Computed values

| crystal | symmetry | theory | CBM effective mass [mₑ] |
|---|---|---|---|
| CsAuPuS<sub>3</sub> | Cmcm, orthorhombic | r2SCAN+rVV10 | 6.40 |
| Na(H<sub>2</sub>)(SH) | Pmc2<sub>1</sub>, orthorhombic | r2SCAN+rVV10 | 0.66 |
| Ba<sub>2</sub>In<sub>2</sub>O<sub>5</sub> | I-42m, tetragonal | r2SCAN | 0.38 |
| C7H8ClNO | P21/c | r2SCAN+rVV10 | 4.10 |
| La(OH)<sub>2</sub>I | P2<sub>1</sub>/m, monoclinic | r2SCAN | 2.50 |
| Cs<sub>3</sub>SiS<sub>3</sub> | C2/m, monoclinic | r2SCAN+rVV10 | 0.78 |
| Er(ClO<sub>4</sub>)<sub>3</sub>·H<sub>2</sub>O | P-1, triclinic | r2SCAN | 5.80 |
| Cs<sub>3</sub>RuOF<sub>5</sub> | I4mm, tetragonal | r2SCAN | 11.00 |
| FrYS2 | R-3m | r2SCAN+rVV10 | 0.47 |
| CaTiF<sub>6</sub> | C2/m, monoclinic | r2SCAN | 8.90 |
| TiH<sub>2</sub>Br<sub>3</sub> | P6<sub>3</sub>/mmc, hexagonal | r2SCAN+U+rVV10 | 7.90 |
| Ga2GeCl8 | C2/m | r2SCAN+rVV10 | 1.00 |
| K<sub>2</sub>TlVCl<sub>6</sub> | P-1, triclinic | r2SCAN+U+rVV10 | 8.30 |
| MnHfTaO<sub>6</sub> | P4<sub>2</sub>nm, tetragonal | r2SCAN+U | 32.00 |
| TmYCr<sub>2</sub>O<sub>8</sub> | F222, orthorhombic | r2SCAN+U | 4.10 |
| KOsBr<sub>6</sub> | R-3m, rhombohedral | r2SCAN+rVV10 | 4.10 |